{"formula": "CsKRhF6", "sg": "P3m1", "xc": "r²SCAN", "largest atomic spin magnetic moment [μB]": 0.749}
{"formula": "Ga2AlPAs2", "sg": "Imm2", "case": "(010) surface, 5.9 Å film", "xc": "PET-OMat-S (machine-learned potential)", "γ_surf [J m⁻²]": 0.6}
{"formula": "Ti2ZnAl3", "case": "(100) slab, about 8 Å thick (on the ordered crystal's own axes)", "xc": "WC", "calculated VBM–CBM gap [eV]": 0.0}
{"formula": "In3BiSe", "sg": "P21/m", "case": "(010) surface, 8.9 Å film", "xc": "HISS+SOC", "calculated minimum direct energy gap [eV]": 0.594}